Simulation summary

Formula & Case & Theory & Remark & ¹¹⁵In quadrupole coupling C_Q (eQV_zz/h) [MHz] \\
\hline
amorphous InGaZnO4 of low density (4.75 g/cm³) & In atom (bonded to 6 O at 2.06 to 2.36 Å), defect-free, quenched sample 3 & r2SCAN with semicore states & such values missed their lab check, which had only other elements; a learned potential made the glass & -213 \\